First-principles data

Crystal, Symmetry, System, Functional, Result
Ga2TeSe2, #109, -, r2SCAN+rVV10, density 4.98 g/cm³; energy above competing phases -10 meV/atom; cohesive energy 3.38 eV/atom
SnZrO3, #148, Ti_Sn, the study of a defect in HSE06 (with r2SCAN+rVV10's lattice and size correction), "defect's donor level by HSE06, below the conduction-band bottom 0.65 eV; defect's deepest level by HSE06, from the nearer band edge 1.21 eV"
La3MgCu3, Cmcm, -, r²SCAN, shear modulus 15 GPa; Young's modulus 41 GPa
Hg4Se3S, #154, -, r2SCAN+rVV10, volume 25.6 Å³/atom
Zn4Pt2Ca, #136, -, GGA-PBEsol, volume 16.6 Å³/atom
CsI2(310) surface, #139, -, r2SCAN+rVV10, surface energy 0.19 J/m2
Cd9Cu2La, #141, -, r²SCAN, volume 20.6 Å³/atom
L21 AlTiFe2(210) surface, -, -, r²SCAN, work function 3.98 eV